Computed values

YCuGe [P63mc], constrained to the YAuGe lattice by r2SCAN (remark: without LO-TO splitting) → highest Γ-point phonon frequency 188 cm-1